HfSeHBr (#160); HSE06+D3(BJ); theoretical direct band gap 3.036 eV
PtSeBr (#12); HLE16; theoretical direct band gap 1.612 eV
LuSiO (#166); PBE0-1/3; theoretical direct band gap 2.654 eV; median optical excitation energy 5.829 eV
ordered Mg₀.₅Hg₀.₅Se (#15); DFT (r2SCAN) (remark: doubtful: it relaxed to a cell whose proportions differ from the given one's by over 8%); theoretical direct band gap 1.973 eV
Sb₇O₅F₁₁ (#5); CAM-B3LYP; theoretical direct band gap 7.846 eV
potassium lead tribromide (#167); DD-RSH-CAM; theoretical direct band gap 3.880 eV
Sn₃Ge₂Si₇ (#156); HISS+SOC; theoretical direct band gap 0.884 eV
ordered Cd₀.₇₅Hg₀.₂₅Se₀.₆₂₅Te₀.₃₇₅ (#156); hybrid DFT (HSE06); theoretical direct band gap 0.315 eV
lithium niobium sulfide (LiNbS₃) (#38); hybrid DFT (HSE06); theoretical direct band gap 1.653 eV
Ca2USb2O10 (C2/m); TASK; theoretical direct band gap 2.845 eV
BiPSe₃ (#11), fixed BiAsSe₃ cell; evGW@r2SCAN; theoretical direct band gap 1.034 eV
Bi₂Ge₂O₇ (#227), under uniaxial strain of -1.2% in the [001] direction; hybrid DFT (HSE06); theoretical direct band gap 4.437 eV; mh* (harmonic average over directions) 2.310 m₀; strain energy per atom 1.427 meV per atom; uniaxial stress σ (positive in tension) -2.988 GPa
K₂TeBrCl₅ (#107), under uniaxial strain of +1.2% in the [100] direction; evGW0@r2SCAN; theoretical direct band gap 4.501 eV
calcium tin telluride (CaSn₂Te₃) (#164), (0001) in-plane biaxial strain of +1%; hybrid DFT (HSE06); theoretical direct band gap 0.950 eV; mh* (harmonic average over directions) 0.154 m₀; strain energy per atom 1.263 meV per atom; average in-plane stress (σxx + σyy)/2 (tensile > 0) 0.632 GPa
AgHg2GaS4 (I-42m); DFT (r2SCAN); theoretical direct band gap 0.516 eV
Sc2TaPO8 (Cmmm), at 6 GPa; DD-r2SCANH; theoretical direct band gap 3.628 eV